First-principles data

Within HSE06, an interstitial hydrogen atom (H_{i}) in α-Al2O3 (q = 0, S = 1/2, approximately S6 symmetry) (remark: this charge is never the stable one) is found to have a total spin-up minus spin-down population of the Al atoms of 0.02 electrons, a total spin-up minus spin-down population of the H atoms of 0.66 electrons and a total spin-up minus spin-down population of the O atoms of 0.32 electrons.
Within HSE06, antisite aluminum on the nitrogen sublattice (Al_{N}) in AlN (defect charge +1, electron spin 3/2, point symmetry close to C_3v) is found to have a total spin-up minus spin-down population of the Al atoms of 2.17 electrons and a total spin-up minus spin-down population of the N atoms of 0.83 electrons.
Within r²SCAN on HSE06 geometries, an aluminum–arsenic defect pair (Al_{Si}–As_{Si}) in alpha-quartz SiO2 (q = +1, S = 1/2, approximately C1 symmetry) (remark: HSE06, which gave the structure, may spread the hole too far) is found to have a total spin-up minus spin-down population of the Al atoms of -0.01 electrons, a total spin-up minus spin-down population of the As atoms of 0.00 electrons, a total spin-up minus spin-down population of the O atoms of 1.03 electrons and a total spin-up minus spin-down population of the Si atoms of -0.02 electrons.
An aluminum–aluminum defect pair (Al_{Si}–Al_{Si}) in Si (spin-1/2 defect with charge -1 in a roughly D_3d configuration) was studied in r²SCAN on HSE06 geometries, where its total spin-up minus spin-down population of the Al atoms equals 0.54 electrons and its total spin-up minus spin-down population of the Si atoms equals 0.46 electrons.
Within DD-PBE0 on HSE06 geometries, an aluminum–vacancy defect pair (Al_{Si}–V_{N}) in Si2N2O in Cmc21, no. 36 (q = -1, S = 1/2, approximately C1 symmetry) is found to have a total spin-up minus spin-down population of the Al atoms of 0.10 electrons, a total spin-up minus spin-down population of the N atoms of 0.18 electrons, a total spin-up minus spin-down population of the O atoms of 0.07 electrons and a total spin-up minus spin-down population of the Si atoms of 0.65 electrons.
Al on Ga's site next to Zn on Ga's site in InGaZnO4 in P2/m (Ga and Zn ordered in rows, charge 0, spin 1/2, about Cs symmetry) was studied in r²SCAN on HSE06 geometries, where its total spin-up minus spin-down population of the Al atoms equals -0.01 electrons, its total spin-up minus spin-down population of the Ga atoms equals 0.00 electrons, its total spin-up minus spin-down population of the In atoms equals 0.00 electrons, its total spin-up minus spin-down population of the O atoms equals 0.96 electrons and its total spin-up minus spin-down population of the Zn atoms equals 0.05 electrons.
Substitutional aluminum on the hafnium site (Al_{Hf}) in m-HfO2 (q = 0, S = 1/2, approximately C1 symmetry) was studied in r²SCAN on HSE06 geometries (remark: a lower, rearranged state exists), where its total spin-up minus spin-down population of the Al atoms equals -0.01 electrons, its total spin-up minus spin-down population of the Hf atoms equals -0.03 electrons and its total spin-up minus spin-down population of the O atoms equals 1.04 electrons.